DFT results

Formula, Symmetry, Case, Functional, Result
Sr3PBr3, No. 214, at 300 K, r2SCAN+rVV10, heat-carrier mean free path (median) 22 nm; median group velocity vg of the heat carriers 1.5 km s⁻¹; median relaxation time τ of the heat carriers 17 ps
V2Sr2O7, No. 12, at 300 K, r²SCAN, heat-carrier mean free path (median) 8.3 nm; median relaxation time τ of the heat carriers 3.1 ps
Ba2BN2F, Pnma, at 300 K, r²SCAN, heat-carrier mean free path (median) 19 nm; median relaxation time τ of the heat carriers 10 ps
La2(CN2)3, C2/m, at 300 K, r²SCAN, heat-carrier mean free path (median) 31 nm; median group velocity vg of the heat carriers 2.7 km s⁻¹; median relaxation time τ of the heat carriers 9.7 ps
CaBa2B6O12, No. 167, at 300 K, r²SCAN, heat-carrier mean free path (median) 29 nm; median relaxation time τ of the heat carriers 7.1 ps
kieserite-type MnSeO4·H2O, -, at 300 K, r2SCAN+U, heat-carrier mean free path (median) 11 nm; median relaxation time τ of the heat carriers 5.4 ps
KAgP2O6, P21/c, at 300 K, r²SCAN, heat-carrier mean free path (median) 3.1 nm
ZrS2O8, No. 62, at 300 K, r²SCAN, heat-carrier mean free path (median) 3.1 nm; median relaxation time τ of the heat carriers 1.5 ps
cubic Ca3N2, -, at 300 K, r²SCAN, heat-carrier mean free path (median) 72 nm; median group velocity vg of the heat carriers 3.7 km s⁻¹; median relaxation time τ of the heat carriers 16 ps
SrNa2P4O12, No. 125, at 300 K, r²SCAN, heat-carrier mean free path (median) 8.0 nm; median relaxation time τ of the heat carriers 3.3 ps
BaAu2S4O16, No. 12, at 300 K, r²SCAN, heat-carrier mean free path (median) 11 nm; median relaxation time τ of the heat carriers 6.3 ps
UMgB2O7, No. 57, at 300 K, r²SCAN, heat-carrier mean free path (median) 21 nm; median group velocity vg of the heat carriers 2.5 km s⁻¹; median relaxation time τ of the heat carriers 7.9 ps
VRbO3, No. 57, at 300 K, r²SCAN, heat-carrier mean free path (median) 2.8 nm; median relaxation time τ of the heat carriers 1.2 ps
CaMg2(PO4)2, P-3, at 600 K, r²SCAN, heat-carrier mean free path (median) 3.1 nm; median relaxation time τ of the heat carriers 1.2 ps
pyrophyllite dehydroxylate (Al2Si4O11), -, at 300 K, r2SCAN+rVV10, heat-carrier mean free path (median) 11 nm; median relaxation time τ of the heat carriers 2.3 ps